Computed values

Calculations on NaAlBrCl3 (Cm) with r2SCAN+rVV10 yield a formation enthalpy of -1.83 eV atom⁻¹.

With PBE, we obtain for Bi2CdS4 (Fd-3m) a net magnetization of 0.00 μ_B/atom.

With PBEsol, we obtain for BaLaAgCl6 (P-6) (remark: without LO-TO splitting) a highest optical phonon frequency at Γ of 231 cm⁻¹.

With r2SCAN+D4, we obtain for IrTe6I3 (R-3c) a minimum energy spacing between the highest and second-highest valence bands near the band edge of 0.00 eV, an effective hole mass m_h* along the direction of smallest mass of 0.25 m₀, a m_h* along the heaviest direction of 0.93 m₀, an energy separation between the highest and second-highest valence bands at the VBM k-point of 0.37 eV, an absolute CBM offset between spin channels of 0.00 eV and a mean effective mass m* of the heavier charge carrier of 0.48 m₀.

Calculations on Na7P5O16 (P1) with r2SCAN+rVV10 yield a net magnetization of 0.00 μ_B/atom.

Calculations on Ga3PTe3 (Pc) with HSE06 yield a calculated band-gap energy of 0.66 eV.

With r2SCAN+rVV10, we obtain for NiTa2Se5 (Cmcm) a mass per unit volume of 7.65 g/cc, a decomposition energy (negative if stable) of -25 meV per atom, an energy of cohesion of 5.22 eV atom⁻¹ and a DOS(E_F) of 0.18 per eV per atom.

Calculations on K2PtO3 (C2/m) with r2SCAN yield a mass per unit volume of 6.31 g/cc, a decomposition energy (negative if stable) of 115 meV per atom and an energy of cohesion of 3.77 eV atom⁻¹.